First-principles data

| Compound | Symmetry | Method | Result |
|---|---|---|---|
| Na4Ni(P2O7)F2 | Imma | r2SCAN+U | C44 33.1 GPa; C55 28.5 GPa; C66 24.9 GPa |
| MgTi2(PO4)3 | R-3c | r2SCAN+U | C11 250 GPa; C12 112 GPa; C13 83.2 GPa; C33 188 GPa; C44 61.4 GPa; C14 -2.4 GPa |